DFT results

Ag₄CuNiSn₂ (Pm, monoclinic)
functional: DFT (PBEsol)
density of electronic states g(E) within roughly 0.2 eV on either side of the Fermi level: 0.365 states/eV per atom

TiVIr₆ (P6̄m2, hexagonal), at 5 GPa
functional: r2SCAN+D3(BJ)
density of electronic states g(E) within roughly 0.2 eV on either side of the Fermi level: 0.508 states/eV per atom

Fe₅BGe₂ (I4/mcm, tetragonal), on the lattice of Fe5BSi2
functional: r2SCAN meta-GGA
magnetic moment per atom: 1.32 μB/atom

Zr₂WAu (P4/mmm, tetragonal)
functional: r2SCAN meta-GGA
θD from elastic constants: 241.2 K

MoTi₅ZrN₇ (R3m, rhombohedral)
functional: DFT (PBEsol)
density of electronic states g(E) within roughly 0.4 eV on either side of the Fermi level: 0.431 states/eV per atom

Al₃B₄P₅As₂ (Imm2, orthorhombic), +1.5% biaxial strain in the (010) plane, other dimensions held
functional: rMS-RPBEl
elastic strain energy: 6.430 meV atom⁻¹
mean in-plane stress σ∥ (positive = tensile): 4.228 GPa

tungsten (Pm3̄n, cubic)
functional: DFT (PBEsol)
bulk modulus B: 318 GPa
lab value: W (bcc, Im-3m): bulk modulus = 310 GPa (298 K)

HfWV₂Si₄ (Pmm2, orthorhombic)
functional: HSE06 hybrid DFT
lowest zone-center optical phonon frequency (negative if imaginary): 82.85 cm^-1

CdCu4S5 (I-4)
functional: DFT (PBEsol)
volume per atom: 18.3 Å^3/atom

Pd6CoSi7 (P4/mmm)
functional: HSE06 hybrid DFT
computed bandgap: 0.00 eV

Fe₆AlSi (P4/mmm, tetragonal)
functional: LAK
magnetic moment per atom: 1.90 μB/atom
lab value: Fe3Al0.5Si0.5 (alloy): saturation moment per atom = 1.38 μB (10 K, spontaneous magnetisation, vibrating sample magnetometer)

Mg₄Zr₄CuPd₇ (Cm, monoclinic)
functional: HSE06 hybrid DFT
E_form: -0.69 eV atom⁻¹

Cd5ZnSSe5 (P3m1)
functional: evGW@r2SCAN
computed bandgap: 1.77 eV

Pt2CuAgGa4 (Pm)
functional: r2SCAN meta-GGA
density of electronic states g(E) within roughly 0.2 eV on either side of the Fermi level: 0.264 states/eV per atom

Y6C2N (C2/m)
functional: r2SCAN meta-GGA
E_form: -0.76 eV atom⁻¹

Zr₃S₂Se₂Te₂ (P3m1, trigonal), P3m1 order with 33% unlike pairs
functional: rev-vdW-DF2
density of electronic states g(E) within roughly 0.4 eV on either side of the Fermi level: 0.294 states/eV per atom

BaSrSTe (R3m, rhombohedral)
functional: DFT (PBEsol)
volume per atom: 33.7 Å^3/atom

W₄Ru₃Ir (Fmm2, orthorhombic)
functional: DFT (PBEsol)
volume per atom: 14.6 Å^3/atom

TaTi3Se6Te2 (P-6m2)
functional: rev-vdW-DF2
computed bandgap: 0.00 eV

Sr₂Cu₃O₅ (Cmmm, orthorhombic), +0.8% uniaxial strain along [100]
functional: DFT (PBEsol)
volume per atom: 13.0 Å^3/atom

ZrMo₆P₄ (P6̄m2, hexagonal)
functional: SevenNet-0 (machine-learned potential)
volume per atom: 15.1 Å^3/atom

CI₃F₃Si (C2/m, monoclinic)
functional: SevenNet-l3i5+D3(BJ) (machine-learned potential)
remark: doubtful: it relaxed to a cell whose proportions differ from the given one's by over 8%
volume per atom: 27.9 Å^3/atom

Fe₃CoAl₄ (P4/mmm, tetragonal), at 2 GPa
functional: WC
magnetic moment per atom: 0.23 μB/atom

SiGe4C3 (I-42m)
functional: SCAN+rVV10
volume per atom: 14.0 Å^3/atom